[B3LYP-D4/C-PCM] HCl-mediated Si–N bond cleavage in the Si(OH)3-NHSiH3 cluster model of SiN_x in water, 3 further explicit waters, etchant at 1 mol/L, its parts already together, associative path (remark: this method missed its lab check; ωB97M-V's Si-N barriers are far below those from measured etch rates): G(top) − G(bottom) at 25 °C for the two points that set the ωB97M-V barrier = 64.2 kJ/mol
[B3LYP-D4/C-PCM] the aqueous oxidation of the Ge-H bond of Ge(SiH3)(OH)2-H (a cluster model of SiGe) by H2O2, 3 further explicit waters, etchant at 1 mol/L, one-step oxidation (remark: this method missed its lab check; B3LYP-D4 and ωB97M-V disagree, so the saddle may be misplaced; ωB97M-V's barriers for Ge and SiGe are far above those from measured etch rates): G(top) − G(bottom) at 25 °C for the two points that set the ωB97M-V barrier = 110.9 kJ/mol
[B3LYP-D4/C-PCM] splitting of the silicon–hydrogen bond of Si(SiH3)3–H (a cluster mimicking silicon) by HF dissolved in water, 3 further explicit waters, etchant at 1 mol/L, direct path with no adduct (remark: this method missed its lab check): G(top) − G(bottom) at 25 °C for the two points that set the ωB97M-V barrier = 124.5 kJ/mol
[B3LYP-D4/C-PCM] aqueous cleavage of the Si-N bond of Si(NHSiH3)3-NH2 (a cluster model of silicon nitride) by water (helped by NH4⁺), 3 further explicit waters, etchant at 1 mol/L, associative path (remark: this method missed its lab check; the vibrations don't confirm a saddle; ωB97M-V's Si-N barriers are far below those from measured etch rates): G(top) − G(bottom) at 25 °C for the two points that set the ωB97M-V barrier = 63.1 kJ/mol